compound	system	functional	remark	Arrhenius activation energy for desorption of the gaseous product at 250 °C [eV]	lg(k_des/s⁻¹) for gaseous product desorption, T = 250 °C
a-SiO₂ with an OH site density of 4.1 sites/nm²	reaction C10H23OSi* + H* → C10H24OSi at a full inhibitor layer of (dimethylamino)dimethyl(octyl)silane (bound by SiMe2(nOct)(NMe2) + H* → SiC10H23* + C2H7N; 2.8 per nm²), lateral cell area: 1.45 nm²	transition-state theory on ωB97M-V//r2SCAN+rVV10	r2SCAN+rVV10 missed its lab check on layers' densities and losses; one patch of a glass that a learned potential made; the slab has a lower form; with estimated vibrations	1.21	7.8
TiN(100) (clean surface)	reaction [CH3O3S]* + Ru(tmm)(CO)3 → [CH3O3S]Ru(tmm)(CO)2* + CO (Ru(tmm)(CO)3 = tricarbonyl(trimethylenemethane)ruthenium) at a full inhibitor layer of methanesulfonic acid (bound by MeSO3H → CH3SO3* + ½ H2; 5.6 per nm²), less one molecule per cell,, A = 1.78 nm², P = 10 Pa	transition-state theory on rev-vdW-DF2//r2SCAN+rVV10	not checked against measurements; its electronic state is in doubt; with estimated vibrations	0.78	8.3